Calculated properties

1. Hf2ZrS5Te in P3m1: PBE+D3(BJ) (remark: doubtful) density of states within about 0.4 eV of the Fermi energy 0.149 states/eV per atom
2. LaNiC2 in Amm2: DFT-PBE density of states within about 0.4 eV of the Fermi energy 0.446 states/eV per atom
3. Ge3Si2C3 in P3m1: GFN1-xTB (tight binding) density of states within about 0.4 eV of the Fermi energy 0.144 states/eV per atom
4. TaNb2V3N6 in Amm2: r2SCAN+rVV10 density of states within about 0.4 eV of the Fermi energy 0.257 states/eV per atom
5. ZrTi3N4 in Cmmm, P substituting for N (P_N) (next to 5 Ti and 1 Zr), 1 in 16: DFT (LDA) density of states within about 0.4 eV of the Fermi energy 0.425 states/eV per atom
6. ScTiB4 in Immm: DFT-PBEsol density of states within about 0.4 eV of the Fermi energy 0.230 states/eV per atom
7. B2 MgTl: DFT-PBEsol density of states within about 0.4 eV of the Fermi energy 0.386 states/eV per atom
8. LaB12 in Fm-3m: DFT-PBEsol density of states within about 0.4 eV of the Fermi energy 0.083 states/eV per atom